* loss of one H atom from adsorbed CH3OH to the Mo(110) surface, leaving CH2OH* and H*, at a chlorine precoverage of 5.3 atoms per nm², 1.12 nm² cell: rev-vdW-DF2 (remark: this method missed its lab check on clean surfaces' barriers; the barrier may be too high, as the path starts above the reactants' lowest state; any barrier to entering the layer is left out) energy of the transition state relative to the gas-phase reactant 0.29 eV
* the reaction NiCp2* → Ni(Cp)* + (Cp)* on Ni/Si-terminated NiSi(111) precovered with 3.9 I per nm², 1.54 nm² cell: optB88-vdW//rev-vdW-DF2 (remark: the same calculation in rev-vdW-DF2 missed its lab check on clean surfaces' barriers; the layer rearranges into a higher form than its reference, and a lower one may exist; any barrier to entering the layer is left out; DFT didn't follow the whole path) energy of the transition state relative to the gas-phase reactant -0.32 eV
* Ir(CH2CHCH2)(CO)3* → Ir(CO)3* + CH2CHCH2* on CO/Ir(111) (CO precoverage = 5.6 nm⁻²), 1.61 nm² cell: RPBE//rev-vdW-DF2 (remark: the barrier may be far too high, as the path may not begin at the reactant's lowest pose) energy of the transition state relative to the gas-phase reactant 0.97 eV, energy of the transition state less that on the clean surface, both relative to the gas 1.81 eV
* Al(C2H5)3(ads) → Al(C2H5)2(ads) + C2H5(ads) on the Al-terminated (100) surface of RuAl at a CO precoverage of 7.4 nm⁻², 1.07 nm² cell: rev-vdW-DF2 (remark: this method missed its lab check on clean surfaces' barriers; the barrier may be too high, as the path starts above the reactants' lowest state; the surface itself rearranges; the layer rearranges into a higher form than its reference, and a lower one may exist; any barrier to entering the layer is left out; an earlier saddle may be higher) energy of the transition state relative to the gas-phase reactant -0.56 eV
* the reaction HF* → F* + H* on Si-terminated TaSi2(10-12) precovered with 19.6 F per nm², 1.53 nm² cell: rev-vdW-DF2 (remark: this method missed its lab check on clean surfaces' barriers; the layer has a lower arrangement that the search missed; the surface itself rearranges; counts from the reactant's rearranged layer; the top may be too high, as its layer is in a higher form than the reactant's; may include a further rebuilding of the surface; a lower path, on which other bonds change too, may exist) energy of the transition state relative to the gas-phase reactant 1.59 eV
* loss of one H atom from adsorbed HCOOH to the Rh(211) surface, leaving HCOO* and H*, at a chlorine precoverage of 5.6 atoms per nm², 1.07 nm² cell: rev-vdW-DF2 (remark: this method missed its lab check on clean surfaces' barriers; any barrier to entering the layer is left out) energy of the transition state relative to the gas-phase reactant -0.01 eV
* Ru(acac)2(CO)2* → Ru(acac)(CO)2* + acac* on Ru(0001) with 5.0 O nm⁻² preadsorbed, 1.59 nm² cell, acac: acetylacetonate: optB88-vdW//rev-vdW-DF2 (remark: the same calculation in rev-vdW-DF2 missed its lab check on clean surfaces' barriers; a lower path may have been missed; any barrier to entering the layer is left out; DFT didn't follow the whole path) energy of the transition state relative to the gas-phase reactant -1.88 eV
* SiHCl3(a) → SiHCl2(a) + Cl(a) on Si-terminated t-WSi2(112) predosed to a coverage of 14.5 F atoms/nm², 1.24 nm² cell: RPBE//rev-vdW-DF2 (remark: the layer has a lower arrangement that the search missed; the surface itself rearranges; counts from the reactant's rearranged layer; the top may be too high, as its layer is in a higher form than the reactant's; may include a further rebuilding of the surface; only an estimate, as no saddle converged) energy of the transition state relative to the gas-phase reactant 2.89 eV